Computed values

[GGA-PBE] AsGaInP (R3m), Si substitutional on P (Si(P)), substitution level 1/7: ΔE_sub = 1.77 eV